Simulation summary

Crystal & Case & Method & Remark & ⁶⁷Zn NQCC (C_Q) [MHz] \\
\hline
amorphous ternary oxide containing indium and zinc in a mole ratio of 1 to 2 & Zn atom (bonded to 4 O at 1.95 to 2.02 Å), undefected host, quenched structure no. 4 & HSE06 on r2SCAN geometries & such values missed their lab check; a learned potential made the glass & -12.0 \\